We ran HSE on a complex of a lutetium-on-hafnium substitution and a titanium-on-hafnium substitution in baddeleyite-type hafnium(IV) oxide (charge +1, spin 1, about C1 symmetry, nucleus: O with 2 Hf at 2.00 to 2.13 Å and 1 Lu at 2.14 Å, 5.24 Å from the atom with the most spin) and found that its a_iso(¹⁷O) is -4.78 MHz, its axial component of the ¹⁷O hyperfine tensor, (A∥ − A_iso)/2 is -4.01 MHz, its C_Q(¹⁷O) is -1.19 MHz, its electric field gradient asymmetry parameter is 0.22, its site spin magnetisation (Voronoi-cell integration) is 0.046 electrons and its l = 0 projected spin population in the atom's PAW sphere is 0.002 electrons.

When a complex of a germanium-on-zirconium substitution and a tantalum-on-zirconium substitution in m-zirconium(IV) oxide (charge 0, spin 1/2, about C1 symmetry, nucleus: O with 1 Ta at 2.07 Å and 2 Zr at 2.12 to 2.20 Å, 2.61 Å from the atom with the most spin) is calculated with PBEsol on HSE06 geometries (remark: this charge is never the stable one), the a_iso(¹⁷O) is -41.6 MHz, the axial component of the ¹⁷O hyperfine tensor, (A∥ − A_iso)/2 is -7.51 MHz, the C_Q(¹⁷O) is -1.10 MHz and the site spin magnetisation (Voronoi-cell integration) is 0.063 electrons.

We ran r²SCAN on HSE06 geometries on a complex of a zinc-on-aluminum substitution and an oxygen vacancy defect in α-aluminum(III) oxide (charge +2, spin 1/2, about C1 symmetry, nucleus: O with 3 Al at 1.84 to 2.03 Å and 1 Zn at 2.01 Å, 2.55 Å from the atom with the most spin) (remark: in a test radical the isotropic part was over 25% off the all-electron value) and found that its a_iso(¹⁷O) is -31.5 MHz and its axial component of the ¹⁷O hyperfine tensor, (A∥ − A_iso)/2 is -25.6 MHz.

We ran DD-PBE0 on HSE06 geometries on Fe on Ga's site next to Mg on Ga's site in beta-Ga2O3 (space group C2/m) (charge +1, spin 3/2, on the Ga site with 6 O at a mean 2.00 Å and the Ga site with 6 O at a mean 2.00 Å, about C1 symmetry, nucleus: O with 1 Fe at 1.75 Å, 1 Ga at 1.92 Å and 1 Mg at 2.17 Å, 1.75 Å from the atom with the most spin) (remark: the ground state is unsure) and found that its a_iso(¹⁷O) is -11.1 MHz, its axial component of the ¹⁷O hyperfine tensor, (A∥ − A_iso)/2 is 10.5 MHz, its C_Q(¹⁷O) is -7.27 MHz and its site spin magnetisation (Voronoi-cell integration) is 0.144 electrons.

We ran HSE on W on Hf's site next to interstitial H in HfZrO4 (space group Pc) (polar orthorhombic phase, Hf and Zr in alternate (001) planes, charge 0, spin 1/2, about C1 symmetry, nucleus: O with 1 W at 2.12 Å, 2 Zr at 2.16 to 2.30 Å and 1 Hf at 2.26 Å, 2.12 Å from the atom with the most spin) and found that its a_iso(¹⁷O) is 1.54 MHz, its axial component of the ¹⁷O hyperfine tensor, (A∥ − A_iso)/2 is -4.32 MHz, its site spin magnetisation (Voronoi-cell integration) is 0.036 electrons and its atomic p spin population ρ_p (PAW sphere) is 0.008 electrons.